Calculated properties

| Formula | System | Method | Vacuum work function [eV] |
|---|---|---|---|
| L12 Fe3Ga(111) slab | 8.4 Å thick | DFT (r2SCAN) | 4.7 |